Simulation summary

Sc₃Hf₈Cu₈ intermetallic (I4/mmm, #139) / r²SCAN / calculated band gap 0.00 eV
rhombohedral KNbO3 (R3m) / HSE06 / calculated band gap 3.68 eV
potassium barium silicide (KBaSi₄) (C222₁, #20) / r²SCAN / calculated band gap 0.00 eV
Cr₂Cs₂Cl₅F (Cc, #9) / r²SCAN+U+rVV10 / calculated band gap 1.32 eV
rubidium strontium bromide (RbSrBr₃) (Cmcm, #63) / HSE06 / calculated band gap 5.66 eV
ThOBr (P4/nmm, #129) / r²SCAN+rVV10 / calculated band gap 0.00 eV
AgVO3 (C2/c) / HSE06 / calculated band gap 1.90 eV
cesium gold carbide (Cs₃AuC₄) (R3̄m, #166) / HSE06 with spin-orbit coupling / calculated band gap 3.77 eV